First-principles data

Al2 Ga1 O6 Y1 [No. 146] / LDA / average electron effective mass 0.38 mₑ
La1 O8 Sc1 Ta2 [No. 8], uniaxially strained by +2% along [100] / PBEsol / average electron effective mass 1.52 mₑ
Mg2 O8 Pd3 [No. 186], sheared by +3.38% between the [1-100] and [0001] axes / r2SCAN+rVV10 (remark: doubtful: the k-points may have missed a band edge, or a crossing of bands) / average electron effective mass 1.44 mₑ
Bi1 Li1 O3 [No. 148] / SCAN / average electron effective mass 0.38 mₑ